{"compound": "bare Mo(110)", "system": "reaction GaMe3 → C3H8Ga* + H* (by C-H scission; GaMe3 = trimethylgallium) at a full inhibitor layer of aniline (bound by aniline → C6H6N* + ½ H2; 2.6 per nm²), 1.54 nm² cell, gas at 10 Pa", "method": "transition-state theory on optB88-vdW//r2SCAN+rVV10", "remark": "not checked against measurements; the inhibitors move aside, over an unknown barrier; with estimated vibrations", "lg(r_net / s⁻¹) per site, competing pathways excluded, T = 150 °C": -13.5, "lg(r_net / s⁻¹) per site, competing pathways excluded, T = 250 °C": -11.1, "lg(r_net / s⁻¹) per site, competing pathways excluded, T = 350 °C": -9.5}
{"compound": "the gas-phase ion-pair formation e⁻ + Co(NH2)2 → Co(NH2)⁺ + NH2⁻ + e⁻", "method": "B2GP-PLYP-D3(BJ)//ωB97X-D3(BJ)", "remark": "not checked against measurements", "0 K thermochemical threshold energy [eV]": 10.23}